Calculated properties

## Li3CuFe2O6 (space group C2/m)
HSE06 hybrid DFT results
calculated least direct gap: 2.11 eV